Calculated properties

r²SCAN shifted to the HSE06 gap gives orthorhombic RhPSe [Pbca] a refractive index at 589 nm (along a) of 5.15, a refractive index at 589 nm (along b) of 5.36 and a refractive index at 589 nm (along c) of 5.45. r²SCAN shifted to the HSE06 gap predicts that tetragonal Sr₂MgRhO₆ [I4/m] has a refractive index at 589 nm (across c) of 2.37 and a refractive index at 589 nm (along c) of 1.76. r²SCAN+rVV10 shifted to the HSE06 gap gives orthorhombic RbLiUS₃ [Cmcm] a refractive index at 589 nm (along a) of 2.29, a refractive index at 589 nm (along b) of 2.05 and a refractive index at 589 nm (along c) of 2.30. r²SCAN+rVV10 shifted to the HSE06 gap gives monoclinic C₁₃H₁₁CuNO₄ [Cc] a refractive index at 589 nm (at 47° from c) of 1.89, a refractive index at 589 nm (along b) of 1.89 and a refractive index at 589 nm (at 35° from a) of 2.10. r²SCAN+rVV10 shifted to the HSE06 gap gives tetragonal SrZnCl₄ [I4₁/a] a refractive index at 589 nm (across c) of 1.79 and a refractive index at 589 nm (along c) of 1.77. In experiments on SnO (P4/nmm), the refractive index is 2.78 (at 589 nm). r²SCAN shifted to the HSE06 gap gives orthorhombic tin(II) oxide [P2₁2₁2₁] a refractive index at 589 nm (along a) of 2.78, a refractive index at 589 nm (along b) of 2.96 and a refractive index at 589 nm (along c) of 2.92. r²SCAN+rVV10 shifted to the HSE06 gap predicts that triclinic C₁₀H₁₄N₂O₃ [P1̄] has a refractive index at 589 nm (at 51° from b) of 1.54, a refractive index at 589 nm (at 31° from c) of 1.85 and a refractive index at 589 nm (at 40° from b) of 2.51. r²SCAN+rVV10 shifted to the HSE06 gap predicts that K2Cu2ThTe4 [C2/m] has a refractive index at 589 nm (nearly perpendicular to the ab plane) of 2.87, a refractive index at 589 nm (along b) of 3.30 and a refractive index at 589 nm (at 8° from a) of 3.43. r²SCAN shifted to the HSE06 gap gives monoclinic Sr₂Mg₂P₃ [C2/m] a refractive index at 589 nm (along b) of 2.96, a refractive index at 589 nm (at 16° from a) of 2.98 and a refractive index at 589 nm (at 52° from c) of 3.25. r²SCAN shifted to the HSE06 gap predicts that monoclinic LiBa₃TcO₆ [C2/c] has a refractive index at 589 nm (at 42° from a) of 0.12, a refractive index at 589 nm (along b) of 1.58 and a refractive index at 589 nm (at 36° from c) of 1.80. r²SCAN shifted to the HSE06 gap predicts that monoclinic Na₃Tb₂DyS₆ [C2/m] has a refractive index at 589 nm (perpendicular to the ab plane) of 2.23, a refractive index at 589 nm (along a) of 2.37 and a refractive index at 589 nm (along b) of 2.37. r²SCAN+rVV10 shifted to the HSE06 gap gives monoclinic C₁₀H₈Cl₂N₈Zn [Cc] a refractive index at 589 nm (along b) of 1.69, a refractive index at 589 nm (at 26° from a) of 1.83 and a refractive index at 589 nm (at 32° from c) of 1.95.